Computed values

Compound  Symmetry  Case  Method  Remark  Result
TiIrCu4 intermetallic  F-43m  -  LDA  -  density of electronic states g(E) within roughly 0.2 eV on either side of the Fermi level 0.797 states/eV per atom
1T-TiTe2  P-3m1  -0.5% uniaxial strain along [11-20]  r2SCAN+rVV10  -  density of electronic states g(E) within roughly 0.2 eV on either side of the Fermi level 0.419 states/eV per atom; ⟨v_F⟩ 4.109 10⁵ m/s
CeZnIn intermetallic  P6_3/mmc  +2.25% biaxial strain in the (11-20) plane  LDA (VWN)  -  density of electronic states g(E) within roughly 0.2 eV on either side of the Fermi level 2.868 states/eV per atom; spin polarization near the Fermi level 62.38 %; maximum local spin moment 0.625 Bohr magnetons
Co2Ag3Ni3 intermetallic  Amm2  -  LDA  -  density of electronic states g(E) within roughly 0.2 eV on either side of the Fermi level 1.037 states/eV per atom; spin polarization near the Fermi level -67.83 %; maximum local spin moment 1.652 Bohr magnetons
Ni2AgCu5 intermetallic  Pmm2  -1% uniaxial strain along [100]  HSE06  -  density of electronic states g(E) within roughly 0.2 eV on either side of the Fermi level 0.310 states/eV per atom; energy relative to the unstrained structure 0.538 meV per atom; uniaxial stress σ (positive in tension) -1.323 GPa
TaAu6Sb  P4/mmm  on the lattice of TaPd6Sb  PBEsol  -  density of electronic states g(E) within roughly 0.2 eV on either side of the Fermi level 0.618 states/eV per atom; Hill shear modulus 41.76 GPa; polycrystalline Young's modulus (Hill) 120.3 GPa; elastic modulus C11 380.3 GPa; elastic modulus C12 324.9 GPa; elastic modulus C13 309.2 GPa
Ti3Pd2PtGe2Si  Amm2  -  PBEsol  -  density of electronic states g(E) within roughly 0.2 eV on either side of the Fermi level 0.533 states/eV per atom
ordered Hf0.5Zr0.5SiAs  P4mm  -  LDA  -  density of electronic states g(E) within roughly 0.2 eV on either side of the Fermi level 0.345 states/eV per atom
D022 vanadium trialuminide  -  +2% biaxial strain in the (110) plane, other dimensions held  MVS  -  density of electronic states g(E) within roughly 0.2 eV on either side of the Fermi level 0.241 states/eV per atom; ⟨v_F⟩ 2.209 10⁵ m/s
Hf3SSeTe4  P3m1  at 2 GPa  r²SCAN  -  density of electronic states g(E) within roughly 0.2 eV on either side of the Fermi level 0.171 states/eV per atom
B4NPSb2  R3m  -  PBEsol  -  density of electronic states g(E) within roughly 0.2 eV on either side of the Fermi level 0.082 states/eV per atom
VZrPtSe6  P3m1  -  r2SCAN+rVV10  -  density of electronic states g(E) within roughly 0.2 eV on either side of the Fermi level 0.331 states/eV per atom; spin polarization near the Fermi level 67.30 %; maximum local spin moment 1.617 Bohr magnetons
Ni3Si  Fm-3m  -  LDA  -  density of electronic states g(E) within roughly 0.2 eV on either side of the Fermi level 0.652 states/eV per atom; ⟨v_F⟩ 4.622 10⁵ m/s
MgSc2TiO  P4/mmm  on the lattice of MgSc2ZrO  TPSS  -  density of electronic states g(E) within roughly 0.2 eV on either side of the Fermi level 0.792 states/eV per atom
CsNaHgBi  R3m  -  HSE06  -  density of electronic states g(E) within roughly 0.2 eV on either side of the Fermi level 0.797 states/eV per atom
gold indium antimonide Au2In2Sb  P-3m1  -1% biaxial strain in the (0001) plane  PBEsol  doubtful  density of electronic states g(E) within roughly 0.2 eV on either side of the Fermi level 0.372 states/eV per atom; energy relative to the unstrained structure 0.429 meV per atom
TlGaSTe  P3m1  +3% biaxial strain in the (0001) plane  r2SCAN+D4  -  density of electronic states g(E) within roughly 0.2 eV on either side of the Fermi level 0.061 states/eV per atom
CoNi4  I4/m  -  LDA  -  density of electronic states g(E) within roughly 0.2 eV on either side of the Fermi level 1.272 states/eV per atom; spin polarization near the Fermi level -72.90 %; Hill shear modulus 124.5 GPa; polycrystalline Young's modulus (Hill) 321.7 GPa; elastic modulus C11 396.0 GPa; elastic modulus C12 173.3 GPa
Co4PdCu intermetallic  P-6  +1.6% uniaxial strain along [11-20], other dimensions held  PBEsol  -  density of electronic states g(E) within roughly 0.2 eV on either side of the Fermi level 0.933 states/eV per atom; spin polarization near the Fermi level -68.90 %; maximum local spin moment 1.785 Bohr magnetons; energy relative to the unstrained structure 2.889 meV per atom; uniaxial stress σ (positive in tension) 5.003 GPa
Rb2CuPo2  Ibam  -  r²SCAN  -  density of electronic states g(E) within roughly 0.2 eV on either side of the Fermi level 0.903 states/eV per atom
In4BSb2As3  R3m  -  r²SCAN  -  density of electronic states g(E) within roughly 0.2 eV on either side of the Fermi level 0.111 states/eV per atom
indium calcium germanide In2CaGe  Fm-3m  on the lattice of Li2CaGe  PBEsol  -  density of electronic states g(E) within roughly 0.2 eV on either side of the Fermi level 0.386 states/eV per atom; ⟨v_F⟩ 9.678 10⁵ m/s; elastic modulus C11 118.7 GPa; elastic modulus C12 184.2 GPa; elastic modulus C44 59.74 GPa
Mg4Pt2GaSn intermetallic  P-6m2  +1% uniaxial strain along [1-100]  SCAN  -  density of electronic states g(E) within roughly 0.2 eV on either side of the Fermi level 0.176 states/eV per atom
BaNbS3  Pm-3m  +1.5% biaxial strain in the (001) plane  AM05  -  density of electronic states g(E) within roughly 0.2 eV on either side of the Fermi level 0.293 states/eV per atom; energy relative to the unstrained structure 4.965 meV per atom; mean in-plane stress (negative in compression) 2.431 GPa
CoPt2 intermetallic  I4/mmm  -  r²SCAN  -  density of electronic states g(E) within roughly 0.2 eV on either side of the Fermi level 0.707 states/eV per atom; ⟨v_F⟩ 5.188 10⁵ m/s; spin polarization near the Fermi level -52.09 %; maximum local spin moment 2.195 Bohr magnetons
PtAg  R-3m  -  PBEsol  -  density of electronic states g(E) within roughly 0.2 eV on either side of the Fermi level 0.716 states/eV per atom; ⟨v_F⟩ 5.046 10⁵ m/s
Hf2CS MAX phase  -  -  PBEsol  -  density of electronic states g(E) within roughly 0.2 eV on either side of the Fermi level 0.174 states/eV per atom
MnP-type palladium monosilicide  -  -  HSE06  -  density of electronic states g(E) within roughly 0.2 eV on either side of the Fermi level 0.239 states/eV per atom; Hill shear modulus 60.08 GPa; polycrystalline Young's modulus (Hill) 160.9 GPa; isotropic Poisson ratio (VRH) 0.339; polycrystalline longitudinal sound velocity 5.684 km s⁻¹; polycrystalline transverse sound velocity 2.804 km s⁻¹
ZrNi2Sn  P63/mmc  on the lattice of ZrNi2Ge  SCAN  -  density of electronic states g(E) within roughly 0.2 eV on either side of the Fermi level 0.680 states/eV per atom
zinc lanthanum carbide ZnLa2C2  I4/mmm  -  OFR2  -  density of electronic states g(E) within roughly 0.2 eV on either side of the Fermi level 0.311 states/eV per atom
hafnium zirconium molybdenum nitride HfZrMoN2  Cm  -  AM05  -  density of electronic states g(E) within roughly 0.2 eV on either side of the Fermi level 0.298 states/eV per atom
CoSnAl2 intermetallic  Cmcm  -  r²SCAN  -  density of electronic states g(E) within roughly 0.2 eV on either side of the Fermi level 0.393 states/eV per atom; Hill shear modulus 56.63 GPa; polycrystalline Young's modulus (Hill) 146.1 GPa; isotropic Poisson ratio (VRH) 0.290; polycrystalline longitudinal sound velocity 5.620 km s⁻¹; polycrystalline transverse sound velocity 3.058 km s⁻¹